Q: What does transition-state theory on CCSD(T)//PBE0-D3(BJ) give for the gas-phase reaction BBr3 + H2O → BBr2(OH) + HBr (remark: not checked against measurements; the barrier from the reactants' complex may be much higher)?
A: The log10 k_eff (s⁻¹) per molecule at 100 Pa co-reactant pressure and 200 °C is -1.1, the log10 k_eff (s⁻¹) per molecule at 100 Pa co-reactant pressure and 300 °C is -0.4 and the log10 k_eff (s⁻¹) per molecule at 100 Pa co-reactant pressure and 400 °C is 0.1.

Q: What does transition-state theory on PBE0-D3(BJ) give for the gas-phase reaction Rh(acac)(cod) + H2 → RhH(cod) + Hacac (acac: acetylacetonato, cod: 1,5-cyclooctadiene) (remark: not checked against measurements; the saddle lies below the separated products; oxidative addition wasn't searched)?
A: The log10 k_eff (s⁻¹) per molecule at 100 Pa co-reactant pressure and 200 °C is -6.7, the log10 k_eff (s⁻¹) per molecule at 100 Pa co-reactant pressure and 300 °C is -4.6 and the log10 k_eff (s⁻¹) per molecule at 100 Pa co-reactant pressure and 400 °C is -3.3.

Q: What does transition-state theory on PBE0-D3(BJ)//ωB97M-V give for the gas-phase reaction RhF3 + NH3 → RhF2(NH2) + HF (remark: not checked against measurements; the saddle lies below the separated products; a ground state's spin is unsure; the reactants first form a complex; the barrier from the reactants' complex may be much higher; at the collision or kT/h limit)?
A: The log10 k_eff (s⁻¹) per molecule at 100 Pa co-reactant pressure and 400 °C is 6.9.

Task: estimate the transition-state theory on CCSD(T)//PBE0-D3(BJ) result for the gas-phase reaction PF3 + H2O → PF2(OH) + HF (remark: not checked against measurements; the barrier from the reactants' complex may be much higher).
Answer: log10 k_eff (s⁻¹) per molecule at 100 Pa co-reactant pressure and 200 °C -13.9, log10 k_eff (s⁻¹) per molecule at 100 Pa co-reactant pressure and 300 °C -10.9 and log10 k_eff (s⁻¹) per molecule at 100 Pa co-reactant pressure and 400 °C -8.9